According to r2SCAN+rVV10, KCrSnS4 (P21/m) has a volume of 24.2 Å³ per atom.
According to DFT-PBE, La2SbO2 (Cmce) has a volume of 23.7 Å³ per atom.
According to DFT-PBE, defect chalcopyrite ZnGa₂Se₄ has a volume of 25.1 Å³ per atom.
According to r2SCANh, CaMgSe2 (R-3m) has a volume of 23.1 Å³ per atom.